Calculated properties

According to PBEsol, Ca surface vacancy on C15 Al2Ca(100) (Ca-terminated) (lowest-energy termination, no surface reconstruction) (remark: not checked against measurements; this ideal face wouldn't be stable in equilibrium) has an effective formation energy (against the bulk, stoichiometric crystal at 300 °C) of 0.30 eV.
At the PBEsol level, the Si adatom on Si-terminated CrB-type YSi(110) (ideal cut, lowest-energy termination) (remark: not checked against measurements; uses lower magnetic states in which it wasn't relaxed; this ideal face wouldn't be stable in equilibrium) shows an effective formation energy (against the bulk, stoichiometric crystal at 300 °C) of 0.33 eV.
At the r²SCAN level, the Sc adatom on Al/Sc-terminated L12 Al3Sc(111) (ideal cut) (remark: not checked against measurements) shows an effective formation energy (against the bulk, stoichiometric crystal at 300 °C) of 1.62 eV.
According to PBEsol, the Al adatom on the Al-terminated C15 Al2Lu(111) surface (lowest-energy termination, no surface reconstruction) (remark: not checked against measurements) has an effective formation energy (against the bulk, stoichiometric crystal at 300 °C) of 0.91 eV.
According to r²SCAN, the Cu adatom on CuAl(11-1) (C2/m, Al termination) (surface atoms displaced to the most stable 1×1 structure found, β = 125° setting) (remark: not checked against measurements; another, rearranged cut of this plane is lower; this form of the face wouldn't be stable in equilibrium) has an effective formation energy (against the bulk, stoichiometric crystal at 300 °C) of 0.40 eV.
According to RPBE, the aluminum vacancy at the aluminum-terminated (001) face of Al3Ta in the D022 structure (lowest-energy termination, no surface reconstruction) (remark: not checked against measurements; this ideal face wouldn't be stable in equilibrium) has an effective formation energy (against the bulk, stoichiometric crystal at 300 °C) of 0.02 eV.
According to PBEsol, a Si interstitial in cubic Mo3Si in No. 223 (remark: not checked against measurements; its lowest form is Si on Mo's site plus Mo interstitial) has an effective formation energy (stoichiometric crystal at 300 °C) of 6.38 eV and a binding energy (positive if they attract) (Si on Mo's site and Mo interstitial) of 3.20 eV.
According to r²SCAN, Si_Ir–V_Ir defect complex in orthorhombic IrSi in No. 62 (remark: this method missed its lab check on diffusion in compounds; the perfect crystal would probably distort at 0 K; the crystal distorts easily, so it may depend on the cell; may not be converged with the cell's size) has an effective formation energy (stoichiometric crystal at 300 °C) of 5.11 eV.
At the RPBE level, a Zr interstitial in cubic ZrAl3 in No. 221 (remark: not checked against measurements) shows an effective formation energy (stoichiometric crystal at 300 °C) of 3.15 eV.
According to RPBE, atomic Rh adsorbed on the Al-terminated (210) facet of RhAl (structure type CsCl) (lowest-energy termination, no surface reconstruction) (remark: not checked against measurements; uses lower magnetic states in which it wasn't relaxed) has an effective formation energy (against the bulk, stoichiometric crystal at 300 °C) of 0.43 eV.
According to PBEsol, the W adatom on Si-terminated W5Si3-type W5Si3(100) (lowest-energy termination, no surface reconstruction) (remark: not checked against measurements) has an effective formation energy (against the bulk, stoichiometric crystal at 300 °C) of 0.80 eV.
According to r²SCAN, the Al vacancy on Al/Ni-terminated CsCl-type NiAl(110) (ideal cut) (remark: not checked against measurements) has an effective formation energy (against the bulk, stoichiometric crystal at 300 °C) of 1.66 eV.